Simulation summary

MgCd₂Zn₃Se₆ (P31m, No. 157)
functional: DFT-LDA
CBM effective mass: 0.09 m₀

α-Bi₂SeO₅, +1.5% axial strain along [001] at fixed cross-section
functional: PBE+D3(BJ)
CBM effective mass: 0.61 m₀